Simulation summary

Q: What does HSE12s give for the $\mathrm{O_{C}}$ defect (site 3 of 3) in Zr$_2$Ta$_3$C$_5$ in R$\bar{3}$m, #166 (6.67% O doping)?
A: The mean density of states in a window of roughly ±0.4 eV centred on E$_F$ is 0.191 states/eV per atom.

Q: What does WC give for FeCo3Sn4 in Im-3m?
A: The net magnetic moment μ is 0.37 μB per atom.

Q: What does HSE give for YSc$_4$In$_2$N$_7$ in C2/m, #12?
A: The lattice parameter a is 10.66 angstrom, the lattice constant b is 3.256 angstrom, the unit-cell parameter c is 9.819 angstrom and the cell angle beta (conventional cell) is 95.86 degrees.

Task: estimate the HSE result for Hg2Zn3S3Se2 in R3m.
Answer: calculated largest energy gap near the Fermi level 0.882 eV and calculated gap between the highest occupied and lowest unoccupied levels 0.882 eV

Task: estimate the MACE-MPA-0 (machine-learned potential) result for the neutral $\mathrm{v_{V}}$ defect (next to 4 Ta and 4 V) in TaV$_2$Ru in F$\bar{4}$3m, #216 (relative to the pure elements, supercell of 32 atoms).
Answer: formation energy 1.79 eV

Q: What does GGA-PBEsol give for the neutral $\mathrm{Sn_{i}}$ defect in Zr$_6$AuSn$_2$ in P31m, #157 (relative to the pure elements, supercell of 27 atoms)?
A: The formation energy is 2.00 eV.

Q: What does r2SCAN+D3(BJ)-ATM give for the neutral $\mathrm{V_{Ca}}$ defect (site 2 of 2) in ordered Ba$_{0.25}$Ca$_{0.75}$Se in P4/mmm, #123 (relative to the pure elements, supercell of 32 atoms) (remark: doubtful: it includes the strain energy of another functional's geometry)?
A: The formation energy is 7.10 eV.

Q: What does optB86b-vdW give for Cd$_4$GaP$_7$ in P1, #1 (intermediate pair configuration)?
A: The calculated largest energy gap near the Fermi level is 0.220 eV and the calculated gap between the highest occupied and lowest unoccupied levels is 0.220 eV.

Q: What does GGA-PBEsol give for Ti$_4$Ru$_2$Fe$_4$Ir$_2$Zn$_3$Ga in Fmm2, #42?
A: The net magnetic moment μ is 0.26 μB per atom.

Q: What does r²SCAN give for Sc4Co6InGa in P-3m1 (remark: doubtful: it relaxed to a cell whose proportions differ from the given one's by over 8%)?
A: The formation energy is -0.36 eV per atom.

Q: What does r²SCAN give for a W$_4$Rh$_5$Zn(101) slab in P4/mmm, #123 (film thickness 8.2 Å)?
A: The mean density of states in a window of roughly ±0.2 eV centred on E$_F$ is 0.711 states/eV per atom.

Task: estimate the DFT-LDA result for a freestanding sheet of TeAsCl in P3m1, #156 (1 layer thick).
Answer: hole effective mass m$_h$* harmonically averaged over directions 0.885 m₀

Q: What does optB88-vdW give for As substituting for Te (site 2 of 3) in 1T'-TaTe2 in C2/m (1 in 18) (remark: doubtful: the cells may differ in a second way, such as a distortion that only some of them made, so their differences needn't come from the stated change)?
A: The mean density of states in a window of roughly ±0.4 eV centred on E$_F$ is 0.402 states/eV per atom.

Q: What does N12-SX give for an ordered Mg$_{0.5}$Zn$_{0.5}$Te(001) slab in Pnma, #62 (film thickness 11.5 Å)?
A: The conduction band minimum below the vacuum level is 2.51 eV.

Q: What does r2SCAN50 give for Ba$_4$SiGe$_3$N$_8$ in P$\bar{4}$, #81?
A: The calculated bandgap energy is 6.39 eV.

Task: estimate the HSE result for Al$_5$Ga$_3$Sb$_4$As$_4$ in Cm, #8.
Answer: V/N 26.6 A^3/atom